According to optB86b-vdW on r²SCAN geometries, vacancy-mediated migration of Rh in Ru-Ti compound RuTi (Pm-3m) (starting from Rh on Ti's site and a vacancy of Ti, whose lowest pair has Rh moved to Ru's site) (remark: not checked against measurements; an upper bound; activation energies built on it missed their lab check) has a migration barrier (in all three dimensions) of 2.45 eV and a top of the highest hop in which the guest moves (above the lowest guest-vacancy pair) of 0.94 eV.
At the DFT-HSE06 level, the (Si_Al–Ca_Al) defect complex in wurtzite AlN (charge +1, spin 1/2, about C1 symmetry, nucleus: Si with 4 N at 1.72 to 1.79 Å, part of the defect, 5.26 Å from the atom with the most spin) shows a net spin on the atom (in its Voronoi cell) of 0.000 electrons.
According to DFT (LDA), polar orthorhombic (Pca21) HfO2 with N on 1.56% of the anion sites and H on 1.56% of the anion sites (stress-free, Hf32O62NH cell, uniform polarization reversal with the polar and spacer layers swapping roles) (remark: not checked against measurements; another path to the same state is lower) has a switching barrier of 146.3 meV per formula unit.
At the ωB97M-V/SMD//B3LYP-D4 level, the second intermediate in the aqueous cleavage of the Si-N bond of SiF3-NHSiF3 (a cluster model of silicon nitride) by HF with H3O⁺ (3 further explicit waters, etchant at 1 mol/L, its parts already together, associative path; at this point: adduct) shows a Si-N Wiberg bond order (bond to the leaving group) of 0.41, an intrinsic atomic orbital charge on the central Si of 2.09 e and an intrinsic atomic orbital charge on the leaving N of -1.01 e.
At the LAK on r²SCAN geometries level, an O atom (bonded to 1 In and 2 Ga at 1.81 to 2.12 Å) in amorphous In-Ga oxide (In:Ga = 1:5) (defect-free, quenched sample 8) (remark: such values missed their lab check; a learned potential made the glass) shows a quadrupole coupling C_Q of ¹⁷O of 5.16 MHz.
According to ωB97M-V/SMD//B3LYP-D4, the second transition state in the aqueous cleavage of the Zn-S bond of Zn(OH)(H2O)2-SH (a cluster model of ZnS) by H3PO4 (3 further explicit waters, etchant at 1 mol/L, a path on which the metal first binds the new group; at this point: Zn-S breaks) has a Zn-S Wiberg bond order (bond to the leaving group) of 0.05, an intrinsic atomic orbital charge on the central Zn of 1.56 e and an intrinsic atomic orbital charge on the leaving S of -0.77 e.
At the PBEsol on r²SCAN+rVV10 geometries level, rutile TiO2 with 1 C for Ti in 16 formula units (stress-free, space group Cm, the ideal rutile cell's axes a ≤ b) (remark: not checked against measurements) shows a mean Born effective charge of Ti along a of 5.78 e, a mean Born effective charge of Ti along b of 5.94 e, a mean Born effective charge of Ti along c of 7.10 e, a mean Born effective charge of C along a of 3.44 e, a mean Born effective charge of C along b of 0.81 e and a mean Born effective charge of C along c of 3.95 e.
At the rev-vdW-DF2 level, TaCl5 adsorbed on a silicon-terminated TaSi2(10-12) slab precovered with 13.8 hydrogen atoms per nm² (1.53 nm² cell) (remark: this method missed its lab check on clean surfaces; the clean surface was searched harder than the layer; it binds differently on the clean surface) shows a change in adsorption energy from the clean surface (positive if weaker) of 0.87 eV.
According to RPBE-D3(0) on r²SCAN+rVV10 geometries, one Br atom on free-standing graphene with a four-atom hole (one C and its three neighbours) (remark: r2SCAN+rVV10 missed the one such barrier measured; bonds of the sheet break open; partly strain, at r2SCAN+rVV10's lattice constant) has a barrier to pass through the sheet from where it lands of 1.81 eV, an energy relative to the free atom (at the transition state for passing through) of 0.66 eV, an energy relative to ½ Br2 (at the transition state for passing through) of 1.78 eV and an energy relative to an adatom on the pristine sheet (at the transition state for passing through) of 1.46 eV.
According to transition-state theory on r²SCAN+rVV10 with PBEsol's prefactor, a W monomer on Rh(110) (remark: this method missed its lab check on barriers; the adatom is metastable, as it's lower once it enters or rearranges the surface; the slab's magnetism may be an artefact) has a rate per path of exchange with a surface atom (25 °C) of 680000 s⁻¹, a rate per path of exchange with a surface atom (100 °C) of 1.3e+07 s⁻¹, a rate per path of exchange with a surface atom (250 °C) of 4.1e+08 s⁻¹ and a rate per path of exchange with a surface atom (400 °C) of 2.7e+09 s⁻¹.
According to r²SCAN+rVV10, B_Se in As2Se3 (C2/m) (on the 4i site with 3 As neighbours at a mean 2.64 Å) has a Bader charge of the B atom (defect charge +3) of 0.53 e, a Bader charge of the B atom (defect charge +1) of 0.38 e and a Bader charge of the B atom (defect charge -3) of -0.10 e.
According to PBE0-D3(BJ) on r²SCAN+rVV10 geometries, the reaction Nb-O + CH3OH → Nb-OCH3 + H-O of one molecule with one Nb-O bond in Nb2O5 in non-crystalline form (at the bond with the lowest transition state found) (remark: barely checked against measurements; a learned potential made the glass; probably about 0.2 eV too low, to judge by coupled cluster on molecules; the search is unsure in glasses with a metal; the attacked bond doesn't fully break) has an activation barrier (from the molecule's lowest state beside the bond) of 0.22 eV.